DFT results

Calculations on the reaction HfCp2Cl2 → Hf(C5H5)2Cl* + Cl* (HfCp2Cl2 = dichlorobis(cyclopentadienyl)hafnium) at a full inhibitor layer of acetic acid (bound by AcOH → C2H3O2* + ½ H2; 7.6 per nm²), less one molecule per cell, on Ru (0001), bare (1.57 nm² cell, gas at 10 Pa) with transition-state theory on optB88-vdW//r2SCAN+rVV10 (remark: not checked against measurements; a product has no bond to the surface, and might desorb; an unconfirmed saddle; the product can fall back, so it assumes a further step that takes 1 s; with estimated vibrations) yield a log10 of the net rate per site in s⁻¹, ignoring competing reactions (150 °C) of -16.3, a log10 of the net rate per site in s⁻¹, ignoring competing reactions (250 °C) of -13.7 and a log10 of the net rate per site in s⁻¹, ignoring competing reactions (350 °C) of -13.3.
With transition-state theory on r2SCAN+rVV10, we obtain for the reaction MoCl5 → MoCl4* + Cl* at a full inhibitor layer of pyridine (bound by pyridine → C5H4N* + H*; 3.8 per nm²), less one molecule per cell, on bare TiSi2 (C54) (001) (1.57 nm² cell, gas at 10 Pa) (remark: not checked against measurements; other bonds change too; the inhibitors move aside, over an unknown barrier; the slab has a lower form; with estimated vibrations) a log10 of the net rate per site in s⁻¹, ignoring competing reactions (250 °C) of 4.1, a log10 of the net rate per site in s⁻¹, ignoring competing reactions (400 °C) of 4.1 and a log10 of the net rate per site in s⁻¹, ignoring competing reactions (550 °C) of 4.0.
Calculations on the reaction N-H* + B2H6 → N-B2H5* + H2 on amorphous Si2N2O with 1.7 NH2, 3.4 OH and 3.4 NH per nm² (1.18 nm² cell, gas at 10 Pa) with transition-state theory on optB88-vdW//r2SCAN+rVV10 (remark: r2SCAN+rVV10 missed its lab check on sticking probabilities; a lower path may exist; its edge-sharing tetrahedra may be unusually reactive; one patch of a glass that a learned potential made; other bonds change too; the slab has a lower form; with estimated vibrations) yield a log10 of the net rate per site in s⁻¹, ignoring competing reactions (150 °C) of -8.7, a log10 of the net rate per site in s⁻¹, ignoring competing reactions (250 °C) of -6.9, a log10 of the net rate per site in s⁻¹, ignoring competing reactions (350 °C) of -5.6 and a log10 of the net rate per site in s⁻¹, ignoring competing reactions (450 °C) of -4.6.
Calculations on the reaction O-H* + benzaldehyde → O-(benzaldehyde·H)* on amorphous Al2O3 with 7.2 OH per nm² (1.11 nm² cell, gas at 10 Pa) with transition-state theory on HSE06-D3(BJ)//r2SCAN+rVV10 (remark: r2SCAN+rVV10 missed its lab check on sticking probabilities; a higher saddle may lie on the way; no saddle was found; one patch of a glass that a learned potential made; other bonds change too; the path is probably at a poor site; the product can fall back, so it assumes a further step that takes 1 s; the slab has a lower form) yield a log10 of the net rate per site in s⁻¹, ignoring competing reactions (150 °C) of -3.6, a log10 of the net rate per site in s⁻¹, ignoring competing reactions (250 °C) of -5.8, a log10 of the net rate per site in s⁻¹, ignoring competing reactions (350 °C) of -7.4 and a log10 of the net rate per site in s⁻¹, ignoring competing reactions (450 °C) of -8.5.
Calculations on the reaction BuPO3H2 → O2P(OH)Bu* + H* (by O-H scission, opening one of the surface's Si-O bonds; BuPO3H2 = butylphosphonic acid) on non-crystalline SiO2 with 4.1 surface OH groups per square nanometer (1.45 nm² cell, gas at 10 Pa) with transition-state theory on ωB97M-V//r2SCAN+rVV10 (remark: r2SCAN+rVV10 missed its lab check on sticking probabilities; an unconfirmed saddle; one patch of a glass that a learned potential made; the product can fall back, so it assumes a further step that takes 1 s; the slab has a lower form; with estimated vibrations) yield a log10 of the net rate per site in s⁻¹, ignoring competing reactions (150 °C) of -1.6, a log10 of the net rate per site in s⁻¹, ignoring competing reactions (250 °C) of -3.4, a log10 of the net rate per site in s⁻¹, ignoring competing reactions (350 °C) of -5.6 and a log10 of the net rate per site in s⁻¹, ignoring competing reactions (450 °C) of -7.2.
Calculations on the reaction RuO4 → RuO3* + O* at a full inhibitor layer of HCOOH (bound by HCOOH → CHO2* + ½ H2; 6.7 per nm²), less one molecule per cell, on bare Cu(111) (1.48 nm² cell, gas at 10 Pa) with transition-state theory on r2SCAN+rVV10 (remark: not checked against measurements; from a constrained structure, not a true saddle; the inhibitors move aside, over an unknown barrier; the product can fall back, so it assumes a further step that takes 1 s; with estimated vibrations) yield a log10 of the net rate per site in s⁻¹, ignoring competing reactions (150 °C) of 3.0, a log10 of the net rate per site in s⁻¹, ignoring competing reactions (250 °C) of 3.4 and a log10 of the net rate per site in s⁻¹, ignoring competing reactions (350 °C) of 3.0.
With transition-state theory on HSE06-D3(BJ)//r2SCAN+rVV10, we obtain for the reaction O-H* + Hf(NMe2)4 → O-Hf(NMe2)3* + HNMe2 (Hf(NMe2)4 = tetrakis(dimethylamido)hafnium) at a full inhibitor layer of butanethiol (bound by BuSH + OH* → C4H9S* + H2O; 3.3 per nm²), less one molecule per cell, on non-crystalline HfO2 with 6.7 surface OH groups per square nanometer (1.19 nm² cell, gas at 10 Pa) (remark: not checked against measurements; an unconfirmed saddle; one patch of a glass that a learned potential made; the separated products may be too high; with estimated vibrations) a log10 of the net rate per site in s⁻¹, ignoring competing reactions (150 °C) of 4.1, a log10 of the net rate per site in s⁻¹, ignoring competing reactions (250 °C) of 3.9 and a log10 of the net rate per site in s⁻¹, ignoring competing reactions (350 °C) of 2.7.
Calculations on the reaction O-H* + MoO2Br2 → O-MoOBr2(OH)* on native oxide of tungsten, modeled as amorphous WO3 with 4.1 OH per nm² (1.46 nm² cell, gas at 10 Pa) with transition-state theory on r2SCAN+rVV10 (remark: this method missed its lab check on sticking probabilities; a lower path may exist; includes a surface proton's move; one patch of a glass that a learned potential made; the product can fall back, so it assumes a further step that takes 1 s; with estimated vibrations) yield a log10 of the net rate per site in s⁻¹, ignoring competing reactions (150 °C) of -5.7, a log10 of the net rate per site in s⁻¹, ignoring competing reactions (250 °C) of -7.4, a log10 of the net rate per site in s⁻¹, ignoring competing reactions (350 °C) of -8.5 and a log10 of the net rate per site in s⁻¹, ignoring competing reactions (450 °C) of -9.3.